| formula | symmetry | theory | remark | hole mass (harmonic mean over directions) [m_e] |
|---|---|---|---|---|
| Al2NP | Pmn21, no. 31 | PBE+D3(BJ) | doubtful | 0.364 |